Simulation summary

We ran r²SCAN on r²SCAN+rVV10 geometries on a Si atom (bonded to 3 C and N) of intact adsorbed SiMe3(NMe2) on bare NiSi(010), in the setting Pnma, whose b is the shortest axis (coverage 0.89 per nm²) (remark: the thin slab distorts; the surface is metastable, as it has a lower form; the hole is probably overscreened in this small cell) and found that its Bader charge of Si with the core hole (hole charge included) is 2.00 e and its Bader electrons gained by the adsorbate upon core-hole creation (overestimates the charge transfer) is 0.38.
We ran ωB97M-V/SMD//B3LYP-D4 on acid hydrolysis of the Si–C bond in the low-k organosilicate cluster model Si(OH)3-CH3 by aqueous H3O⁺ (3 further explicit waters, etchant at 1 mol/L, dissociative path) (remark: this method missed its lab check; probably too high, as the hydronium must stay beside the bond) and found that its free energy of the pre-reaction complex with respect to the isolated reactants at 25 °C is 27.6 kJ mol⁻¹, its Gibbs energy of the first transition state relative to the separated reactants (Si-C breaks and H transfer, 25 °C) is 177.1 kJ/mol, its ΔG of INT relative to isolated reactants at 25 °C (bond broken, vacated site empty) is 134.0 kJ mol⁻¹ and its ΔG of the product complex vs. separated reactants (25 °C) is -45.5 kJ mol⁻¹.